Calculated properties

Formula & System & Functional & Remark & Result \\
\hline
amorphous oxide of In and Zn in the atomic ratio 2:1 & In atom (bonded to 5 O at 2.08 to 2.28 Å), pristine structure from quench run 3 & r2SCAN with semicore states & such values missed their lab check, which had only other elements; a learned potential made the glass & quadrupole coupling C_Q of ¹¹⁵In 339 MHz \\
amorphous oxide of In and Ga in the atomic ratio 2:1 & In atom (bonded to 5 O; to 6 O without the defect; 3.97 Å from the defect) at an O vacancy holding one H (charge -1; as H on metal; the missing O was bonded to 2 In and 2 Ga; nearest metals In at 1.6 Å, In at 2.0 Å, Ga at 2.2 Å, Ga at 3.0 Å and Ga at 3.3 Å) & DFT-r2SCAN & such values missed their lab check, which had only other elements; a learned potential made the glass; it may ionize in a larger cell; metals trap two of the electrons, and in HSE06 such forms are almost never as stable as charge +1; includes a lasting rearrangement of the glass & quadrupole coupling C_Q of ¹¹⁵In 230 MHz; field-gradient asymmetry η 0.28 \\
a-In2O3 & In atom (with a share of the trapped electrons; neighbours O at 2.15, 2.20, 2.20, 2.27 and 2.37 Å; nearest metal In at 2.82 Å; 2.1 Å from the defect) at an O vacancy with one H 2.6 Å away (charge -1; as H on metal; the missing O was bonded to 4 In; the metals nearest to the vacant site are In at 1.8 Å, In at 2.1 Å, In at 2.3 Å, In at 3.0 Å and In at 3.9 Å) & HSE06 on r2SCAN geometries & such values missed their lab check, which had only other elements; a learned potential made the glass; it may ionize in a larger cell; metals trap two of the electrons, and in HSE06 such forms are almost never as stable as charge +1; the sign means little, as η is near 1 & quadrupole coupling C_Q of ¹¹⁵In -86 MHz; field-gradient asymmetry η 0.99 \\
amorphous In-Zn oxide (In:Zn = 5:1) & In atom (bonded to 6 O at 2.13 to 2.28 Å) (the lower in coupling of 2 such), defect-free, quenched sample 5 & r2SCAN with semicore states & such values missed their lab check, which had only other elements; a learned potential made the glass & quadrupole coupling C_Q of ¹¹⁵In 62 MHz \\
amorphous oxide of In and Ga in the atomic ratio 3:1 & In atom (bonded to 6 O; to 7 O without the defect; 2.64 Å from the defect) at interstitial H (charge -1; as a hydroxyl; nearest metals In at 2.5 Å, In at 2.6 Å, In at 2.8 Å, In at 3.0 Å and In at 3.3 Å) & HSE06 on r2SCAN geometries & such values missed their lab check, which had only other elements; a learned potential made the glass; it may ionize in a larger cell; metals trap two of the electrons, and in HSE06 such forms are almost never as stable as charge +1 & quadrupole coupling C_Q of ¹¹⁵In 88 MHz \\
amorphous In-Ga-Zn oxide (In:Ga:Zn = 3:1:1) & In atom (bonded to 6 O; 3.65 Å from the defect) at an O vacancy holding two H (charge 0; as two H on metals; the missing O was bonded to 2 In and 1 Ga; nearest metals In at 1.8 Å, Ga at 2.0 Å, In at 2.9 Å, Zn at 3.1 Å and In at 3.3 Å) & DFT-r2SCAN & such values missed their lab check, which had only other elements; a learned potential made the glass; includes a lasting rearrangement of the glass & quadrupole coupling C_Q of ¹¹⁵In 148 MHz; field-gradient asymmetry η 0.46 \\